{"compound": "trigonal Ga6In2Se5Te3", "space_group": "P3m1, #156", "system": "tin substituting for gallium (Sn_Ga) (site 1 of 6), Sn doping level: 5.56%", "method": "revPBE+D3(BJ)", "calculated highest occupied to lowest unoccupied eigenvalue gap [eV]": 0.000}